Calculated properties

crystal  space group  method  result  measured
NaLiMnO3  C2/m  r2SCAN+U  mean electron mass 2.00 m_e  -
Mg2Ir3Ge  R-3m  r2SCAN meta-GGA  width of hyperbolic range 0.00 eV; mean interband ε2 from 800 to 2500 nm 46  -
Pd4CuAu4  I4/mmm  r2SCAN meta-GGA  bulk modulus 170 GPa  -
Na3GeTe3  P21/c  r2SCAN+rVV10  volume 31 Å³/atom  -
CaLaMnNbO6  Pc  r2SCAN+U  field gradient Vzz (Ca) -2.33 ×10²¹ V/m²; field gradient's asymmetry (Ca) 0.36; quadrupole coupling size (Ca) 2.30 MHz; highest NQR line (Ca) 0.485 MHz; field gradient Vzz (La) -11.8 ×10²¹ V/m²; field gradient's asymmetry (La) 0.17  -
Pb2Tb2O7  Fd-3m  r2SCAN meta-GGA  distance to the next valence band 0.00 eV  -
Ca2PtAg  P2_1/m  r2SCAN meta-GGA  shear modulus 23.4 GPa; Young's modulus 61.1 GPa; Poisson ratio 0.31; density 6.52 g/cm³; hydrostatic bulk modulus 51.8 GPa; universal anisotropy index 0.67  -
BaCaTe2  Pmmn  r2SCAN+rVV10 shifted to the HSE06 gap  calculated onset above band gap 0.58 eV; onset of direct absorption at 10 per μm 3.03 eV; direct absorption at 589 nm 0.00 per μm; efficiency of an ideal solar cell 0.5 μm thick by direct absorption 5.6 %  -
LaOI  P4/nmm  r2SCAN + spin-orbit coupling  valence spin splitting 0.00 meV; valence spin splitting coefficient α 0.00 eV Å; conduction spin splitting 0.00 meV; conduction spin splitting coefficient α 0.00 eV Å  -
Fe3Si  Pm-3m  r2SCAN meta-GGA  net moment 1.9 μB/atom  Fe3Si (DO3, Fm-3m): saturation moment per atom = 1.2 μB (extrapolated to 0 K)
Cs4PbO4  P2_1/c  r2SCAN+rVV10  energy above hull 0.0 meV/atom; cohesive energy 3.38 eV/atom; density 5.71 g/cm³; formation energy with spin-orbit coupling -1.408 eV/atom  -
Ta2Co3Ga  P6_3/mmc  r2SCAN meta-GGA  quadrupole coupling size (Co) 25.2 MHz; highest NQR line (Co) 5.40 MHz; field gradient Vzz (Ga) -0.29 ×10²¹ V/m²; field gradient's asymmetry (Ga) 0.00; quadrupole coupling size (Ga) 1.22 MHz; highest NQR line (Ga) 0.608 MHz  -
ZnNiPdF6  P-31c  r2SCAN+U  quadrupole coupling size (Ni) 0.149 MHz; highest NQR line (Ni) 0.075 MHz; field gradient Vzz (F) -9.47 ×10²¹ V/m²; field gradient's asymmetry (F) 0.72  -
V5WRu4  P4/mmm  r2SCAN meta-GGA  states at Fermi level with spin-orbit coupling 0.87 per eV per atom; cohesive energy with spin-orbit coupling 5.80 eV/atom  -
Zr7As2P2  Imm2  r2SCAN meta-GGA  electrons per atom (filled shells, Zr 4d) 3.2; band centre from the Fermi level (filled shells, Zr 4d) -1.96 eV; electrons per atom (filled shells, As 4s) 1.5; band centre from the Fermi level (filled shells, As 4s) -11.51 eV; electrons per atom (filled shells, As 4p) 3.8; band centre from the Fermi level (filled shells, As 4p) -3.62 eV  -
Nb4RhPt3  C2/m  r2SCAN meta-GGA  interband ε2 (0.5 eV) 23; interband ε2 (0.75 eV) 17; interband ε2 (1 eV) 23; interband ε2 (1.25 eV) 30; interband ε2 (1.5 eV) 38; interband ε2 (2 eV) 34  -
C45H27EuO6  P1  r2SCAN+rVV10  net moment 0.1 μB/atom  -
LaCrGe3  P6_3/mmc  r2SCAN meta-GGA  mean Bader charge (La) 1.51 e; mean Bader charge (Cr) 0.70 e; mean Bader charge (Ge) -0.74 e  -
C4H6ClNO6S2  P2_12_12_1  r2SCAN+rVV10  nearest neighbours (C–H) 1.09 Å; nearest neighbours (C–O) 1.19 Å; nearest neighbours (C–N) 1.40 Å; nearest neighbours (O–S) 1.43 Å; nearest neighbours (C–Cl) 1.75 Å  -
Sr2Cu3ZnGe4  P-4m2  r2SCAN meta-GGA  mean Bader basin volume (Sr) 17.9 Å³; mean Bader basin volume (Cu) 16.2 Å³; mean Bader basin volume (Zn) 15.8 Å³; mean Bader basin volume (Ge) 21.8 Å³  -
PdPtSi2  P2_1/m  r2SCAN meta-GGA  volume 15 Å³/atom  -
C4H7K3O12P2  P-1  r2SCAN+rVV10  gap slope with pressure 18.0 meV/GPa; calculated gap slope with log volume -0.33 eV; calculated least direct gap slope with log volume -0.65 eV; hydrostatic bulk modulus 18.4 GPa  -
CaNiGe2  Immm  r2SCAN meta-GGA  resistivity times mean free path along worst axis 51.1 ×10⁻¹⁶ Ω m²  -
FeRh9Ir2  P4/mmm  r2SCAN meta-GGA  states at the Fermi level per eV per atom of its element (Fe 3d) 0.50; states at the Fermi level per eV per atom of its element (Rh 4d) 0.94; states at the Fermi level per eV per atom of its element (Ir 5d) 1.16  -